Computed values

- aqueous [Cd(C<sub>6</sub>H<sub>4</sub>N<sub>3</sub>)(H<sub>2</sub>O)<sub>5</sub>]⁺ ion, octahedral, singlet, ligand bound by 1 ring N; ligand, in any protonation state: benzotriazole: ωB97M-V/SMD//B3LYP-D4 with no outer waters Wiberg bond order between cadmium and the coordinated ring nitrogen 0.21, minimum Cd–water Wiberg bond order 0.08, largest Wiberg index between cadmium and any aqua ligand 0.11